- (100) ordered Hg0.5Zn0.5Se0.5Te0.5 surface (space group Pmn21), slab thickness = 8.5 Å: LDA ionization energy 5.30 eV
- MgCuAs (space group P3m1), (11-20) surface, 4.1 Å film: HSE03 ionization energy 4.97 eV
- cesium tetrafluoroantimonate(III) (space group C2), (100) facet, slab thickness = 15.1 Å: HSE06 ionization energy 7.57 eV
- GaAl4N5 (space group I-4), (100) surface, 3.5 Å film: PBEsol ionization energy 5.54 eV
- (110) Cu2HgGeS2Se2 surface (space group Fmm2), slab thickness = 5.6 Å: HSE12 ionization energy 6.66 eV
- (100) anti-B-sesquioxide-type magnesium nitride surface (space group C2/m), slab thickness = 15.3 Å: HISS ionization energy 4.90 eV
- (110) KBaHgSb surface (space group F-43m), slab thickness = 14.4 Å: r2SCAN ionization energy 3.09 eV
- ScOBr (space group Pmmn), sheet, 3 layers: r2SCAN+D3(BJ)-ATM ionization energy 7.62 eV
- (100) zircon-type lutetium orthovanadate surface, slab thickness = 3.5 Å: r2SCAN+D3(BJ)-ATM ionization energy 7.40 eV
- (110) ZnHfN2 surface (space group I-42d), slab thickness = 9.9 Å: r2SCAN ionization energy 4.03 eV
- (010) Pb3Zn2S2Te3 surface (space group Cm), slab thickness = 8.2 Å: HSE06 ionization energy 5.28 eV
- thallium oxychloride, freestanding sheet: HSE06 ionization energy 8.41 eV
- BeZn2Se2Te (space group P3m1), (11-20) surface, 8.0 Å film: HSE06 ionization energy 6.18 eV
- (110) Nowotny–Juza lithium zinc arsenide surface, slab thickness = 8.3 Å: r2SCAN+D3(BJ) ionization energy 4.11 eV
- (010) CsHg2GaSe4 surface (space group I222), slab thickness = 12.4 Å: MS0 ionization energy 5.83 eV
- (010) Cs2NaVO4 surface (space group P21/m), slab thickness = 6.1 Å: PBEsol ionization energy 4.77 eV